Simulation summary

NiSe, sheet, +4% biaxial strain in its plane | PBEsol (remark: without LO-TO splitting) | top optical phonon 256 cm⁻¹
antifluorite Li₂Te | RPBE+D3 | static permittivity 8.4
Hf₂ZrSnO₈ (Pm) | r2SCAN | computed smallest direct gap 3.671 eV
Cr₂MoCN₂ (Amm2), at 4 GPa | PBE | density of states at the Fermi level 0.598 states/eV per atom
CeRu2Si2 (I4/mmm) | PET-OMat-S (machine-learned potential) (remark: without LO-TO splitting) | top optical phonon 382 cm⁻¹
beta-Sn₃N₄ | LDA | hole mass (harmonic mean over directions) 3.504 m_e | shear modulus (Hill average) 43.77 GPa | Young's modulus (Hill average) 118.1 GPa | elastic constant C11 178.5 GPa | elastic constant C12 120.2 GPa | elastic constant C13 71.59 GPa [experiment: Sn3N4 (γ, spinel, Fd-3m): shear modulus 64 GPa (nanoindentation)]
beta-Ti | r2SCAN | density of states within about 0.2 eV of the Fermi level 2.221 states/eV per atom | mean Fermi velocity 3.040 10⁵ m/s
Mo₂S₃ (P2₁/m) | PBE | shortest distance from Mo to its first shell of neighbours 2.334 Å | longest distance from Mo to its first shell of neighbours 2.837 Å
NaPO₃ (R-3c) | HSE06@PBE | computed band gap 5.54 eV
PbCaNb₂O₆ (P4/mmm) | r2SCAN (remark: doubtful: it includes the strain energy of another functional's geometry) | energy of formation -2.63 eV per atom
MgZrH₆ (R-3m) | PBE (remark: doubtful: it includes the strain energy of another functional's geometry) | energy of formation -0.23 eV per atom
Y₃Co₂Si₃ (Cmcm) | PBE | net moment 0.00 μB per atom
PtRhCu₂ (C2/m) | PBEsol | density 13.56 g/cm³ | mean distance to the nearest neighbour 2.609 Å | lattice constant a 8.597 Å | lattice constant b 2.662 Å | lattice constant c 4.624 Å | β of the conventional cell 100.2 °
Cd₃ZnTe₄ (P-43m) | PBE | density 5.487 g/cm³ | mean distance to the nearest neighbour 2.763 Å | lattice constant a 6.513 Å | mean distance from the Te site to its 4 nearest neighbours 2.822 Å
InCr3O4Cl4, sheet | HSE06 | largest spin moment on one atom 2.919 μB
Mn₂Fe₃Co₃ (Pmm2) | MACE-MPA-0 (machine-learned potential) | volume 11.0 Å³ per atom